Simulation summary

crystal  space group  theory  remark  result  observed
BaYAuS₃  No. 63  r2SCAN  -  band gap pressure coefficient -35.3 meV/GPa; theoretical ∂E_g/∂(ln V) 1.99 eV; theoretical hydrostatic deformation potential of the lowest direct gap (dE/d ln V) 0.99 eV; K 56.4 GPa  -
Fe₂ZrF₈  No. 12  r2SCAN+U  -  band gap pressure coefficient -7.6 meV/GPa; theoretical ∂E_g/∂(ln V) 0.38 eV; theoretical hydrostatic deformation potential of the lowest direct gap (dE/d ln V) 0.38 eV; fractional change in magnetic moment per fractional change in volume 0.01; K 50.0 GPa  -
C₁₂H₈FeN₂  No. 11  r2SCAN+rVV10  -  band gap pressure coefficient -44.8 meV/GPa; theoretical ∂E_g/∂(ln V) 0.58 eV; theoretical hydrostatic deformation potential of the lowest direct gap (dE/d ln V) 0.53 eV; K 13.0 GPa  -
Ge₇Si₉  No. 1  r2SCAN  -  band gap pressure coefficient -17.5 meV/GPa; theoretical ∂E_g/∂(ln V) 1.51 eV; theoretical hydrostatic deformation potential of the lowest direct gap (dE/d ln V) 1.72 eV; K 86.0 GPa  -
BSeF  R3m  r2SCAN+rVV10  -  band gap pressure coefficient 6.4 meV/GPa; theoretical ∂E_g/∂(ln V) -0.15 eV; theoretical hydrostatic deformation potential of the lowest direct gap (dE/d ln V) -1.66 eV; K 23.7 GPa  -
C₂H₁₀N₂O₆P₂Zn₂  No. 14  r2SCAN+rVV10  -  band gap pressure coefficient 128 meV/GPa; theoretical ∂E_g/∂(ln V) -3.16 eV; theoretical hydrostatic deformation potential of the lowest direct gap (dE/d ln V) -2.59 eV; K 24.8 GPa  -
Cs2RbCo(CN)6  P21/c  r2SCAN  -  band gap pressure coefficient 49.6 meV/GPa; theoretical ∂E_g/∂(ln V) -0.76 eV; theoretical hydrostatic deformation potential of the lowest direct gap (dE/d ln V) -0.76 eV; K 15.2 GPa  -
Sr₂Fe₃Sb(PO₄)₆  No. 146  r2SCAN+U  -  band gap pressure coefficient 24.2 meV/GPa; theoretical ∂E_g/∂(ln V) -1.18 eV; theoretical hydrostatic deformation potential of the lowest direct gap (dE/d ln V) -1.18 eV; fractional change in magnetic moment per fractional change in volume 0.00; K 48.8 GPa  -
CaAsO₃  No. 2  r2SCAN  -  band gap pressure coefficient 17.5 meV/GPa; theoretical ∂E_g/∂(ln V) -0.98 eV; theoretical hydrostatic deformation potential of the lowest direct gap (dE/d ln V) -1.13 eV; K 55.7 GPa  -
C3H4Cl2CuN2S  P21/c  r2SCAN+rVV10  -  band gap pressure coefficient -18.2 meV/GPa; theoretical ∂E_g/∂(ln V) 0.32 eV; theoretical hydrostatic deformation potential of the lowest direct gap (dE/d ln V) 0.54 eV; fractional change in magnetic moment per fractional change in volume 0.03; K 17.3 GPa  -
TeO₃ (tellurium trioxide)  No. 12  r2SCAN+rVV10  -  band gap pressure coefficient -10.6 meV/GPa; theoretical ∂E_g/∂(ln V) 0.37 eV; theoretical hydrostatic deformation potential of the lowest direct gap (dE/d ln V) 2.56 eV; K 34.5 GPa  -
RbNbCl₆  No. 15  r2SCAN+rVV10  -  band gap pressure coefficient -39.4 meV/GPa; theoretical ∂E_g/∂(ln V) 0.65 eV; theoretical hydrostatic deformation potential of the lowest direct gap (dE/d ln V) 0.48 eV; K 16.4 GPa  -
GdZnAsO  P4/nmm  r2SCAN  -  band gap pressure coefficient -0.6 meV/GPa; theoretical ∂E_g/∂(ln V) 0.05 eV; theoretical hydrostatic deformation potential of the lowest direct gap (dE/d ln V) 0.05 eV; fractional change in magnetic moment per fractional change in volume 0.01; K 79.2 GPa  -
SbTeI (antimony telluroiodide)  No. 12  r2SCAN+rVV10  -  band gap pressure coefficient -69.6 meV/GPa; theoretical ∂E_g/∂(ln V) 1.36 eV; theoretical hydrostatic deformation potential of the lowest direct gap (dE/d ln V) 2.07 eV; K 19.5 GPa  -
YAsP₄  No. 11  r2SCAN  -  band gap pressure coefficient -5.2 meV/GPa; theoretical ∂E_g/∂(ln V) 0.35 eV; theoretical hydrostatic deformation potential of the lowest direct gap (dE/d ln V) -0.62 eV; K 67.7 GPa  -
Sc₇V₉O₂₄  No. 1  r2SCAN+U  -  band gap pressure coefficient -8.1 meV/GPa; theoretical ∂E_g/∂(ln V) 1.58 eV; theoretical hydrostatic deformation potential of the lowest direct gap (dE/d ln V) 1.57 eV; fractional change in magnetic moment per fractional change in volume 0.14; K 196 GPa  -
C₁₂H₂₀N₁₄Ni  No. 2  r2SCAN+rVV10  -  band gap pressure coefficient -85.8 meV/GPa; theoretical ∂E_g/∂(ln V) 1.55 eV; theoretical hydrostatic deformation potential of the lowest direct gap (dE/d ln V) 1.55 eV; K 18.1 GPa  -
ice XI (water)  -  r2SCAN+rVV10  -  band gap pressure coefficient 11.9 meV/GPa; theoretical ∂E_g/∂(ln V) -0.18 eV; theoretical hydrostatic deformation potential of the lowest direct gap (dE/d ln V) -0.95 eV; K 15.1 GPa  H2O (hexagonal ice, P63/mmc): bulk modulus 8.7 GPa (250 K, adiabatic, Hill average from single-crystal elastic constants, ultrasonic pulse)
Er₂CuGe₄O₁₂  No. 2  r2SCAN  4f levels left out; 4f moments left out  band gap pressure coefficient 10.2 meV/GPa; theoretical ∂E_g/∂(ln V) -0.96 eV; fractional change in magnetic moment per fractional change in volume 0.03; K 94.4 GPa  -
K₂PrCl₅  No. 62  r2SCAN+rVV10  4f levels left out  band gap pressure coefficient -21.3 meV/GPa; theoretical ∂E_g/∂(ln V) 0.49 eV; theoretical hydrostatic deformation potential of the lowest direct gap (dE/d ln V) -0.05 eV; K 22.8 GPa  -
GdTa₃O₉  No. 12  r2SCAN  -  band gap pressure coefficient 14.6 meV/GPa; theoretical ∂E_g/∂(ln V) -2.90 eV; theoretical hydrostatic deformation potential of the lowest direct gap (dE/d ln V) -3.08 eV; fractional change in magnetic moment per fractional change in volume 0.02; K 198 GPa  -
Zn₂Si₂AsP₃  No. 5  r2SCAN  -  band gap pressure coefficient -25.1 meV/GPa; theoretical ∂E_g/∂(ln V) 2.24 eV; theoretical hydrostatic deformation potential of the lowest direct gap (dE/d ln V) 2.24 eV; K 89.3 GPa  -
cubic germanium monotelluride  -  r2SCAN+rVV10  -  band gap pressure coefficient -73.3 meV/GPa; theoretical ∂E_g/∂(ln V) 4.09 eV; theoretical hydrostatic deformation potential of the lowest direct gap (dE/d ln V) 4.09 eV; K 55.8 GPa  GeTe (R3m): bulk modulus 49.9 GPa
TlErP2Se6  P21  r2SCAN+rVV10  4f levels left out  band gap pressure coefficient -108 meV/GPa; theoretical ∂E_g/∂(ln V) 3.13 eV; theoretical hydrostatic deformation potential of the lowest direct gap (dE/d ln V) 2.82 eV; K 28.9 GPa  -